Within ωB97M-V//ωB97X-D3(BJ), the reaction GaH2(OH)(g) + e⁻ → GaH2⁺(g) + OH(g) + 2e⁻ (remark: not checked against measurements) is found to have a 0 K thermochemical threshold energy of 11.52 eV. the Cl-loss channel forming WOCl3(C2H4)⁻ in DEA to gaseous WOCl4(C2H4) was studied in B2GP-PLYP-D3(BJ)//ωB97X-D3(BJ) (remark: not checked against measurements), where its 0 K thermochemical threshold energy equals -0.53 eV. Within r2SCAN-D4//ωB97X-D3(BJ), the gas-phase dissociative electron attachment e⁻ + SiMe2(NMe2)2 → SiMe2(NMe2)⁻ + NMe2 (remark: not checked against measurements) is found to have a 0 K thermochemical threshold energy of 3.06 eV. the electron-impact fragmentation of ZrOCl2 gas into the cation ZrCl2⁺ and the atomic anion O⁻ was studied in PBE0-D3(BJ)//ωB97X-D3(BJ) (remark: not checked against measurements), where its 0 K thermochemical threshold energy equals 13.23 eV. Within ωB97M-V//ωB97X-D3(BJ), dissociative ionization of gas-phase TiClBr by electron impact to give TiBr⁺ + Cl + 2e⁻ (remark: not checked against measurements) is found to have a 0 K thermochemical threshold energy of 11.91 eV. Within r2SCAN-D4//ωB97X-D3(BJ), the gas-phase ion-pair formation e⁻ + InH2(AsH3) → InH2⁻ + AsH3⁺ + e⁻ (remark: not checked against measurements) is found to have a 0 K thermochemical threshold energy of 8.70 eV. the reaction SnF4(CO)(g) + e⁻ → SnF3(CO)⁻(g, weakly bound fragment complex) + F(g) was studied in r2SCAN-D4//ωB97X-D3(BJ) (remark: not checked against measurements), where its 0 K thermochemical threshold energy equals 0.63 eV. dissociative electron attachment to gas-phase CF3CF2CH3 producing CH3CF2⁻ and CF3 (parent molecule: 1,1,1,2,2-pentafluoropropane) was studied in B2GP-PLYP-D3(BJ)//ωB97X-D3(BJ) (remark: not checked against measurements), where its 0 K thermochemical threshold energy equals 3.36 eV.